crystal  space group  system  method  remark  result
wurtzite GaN  P63mc  Li on Ga's site, net spin 1 μB at charge -1 and 0 μB at charge -2  DD-r²SCAN  the carrier changes its orbital on the way; such barriers missed their lab check, and real ones can be far lower  classical e⁻ capture barrier (CCD curve crossing, q_initial = -1) 0.59 eV; Marcus-theory energy barrier to electron capture, initial charge -1 0.74 eV; Marcus activation energy for hole capture by the defect in charge state -2 0.17 eV
zinc-blende Si0.5Ge0.5  -  substitutional Rh impurity at the Si site, ordered alloy, total magnetic moment 0 μB for q = +1 and 1 μB for q = 0  HSE06 hybrid DFT  the same atoms are lower as another defect; from an extrapolated curve; such barriers missed their lab check, and real ones can be far lower  classical e⁻ capture barrier (CCD curve crossing, q_initial = +1) 0.46 eV; height of the crossing point above the initial-state minimum in the configuration coordinate diagram, hole capture at q = 0 0.24 eV